| formula | space group | theory | result |
|---|---|---|---|
| Cs2HgSnS4 | No. 5 | TASK | theoretical direct gap Eg,dir 2.872 eV |
| TiSb4 | No. 72 | HISS+SOC | electronic density of states near the Fermi level (within about 0.4 eV) 0.399 states/eV per atom |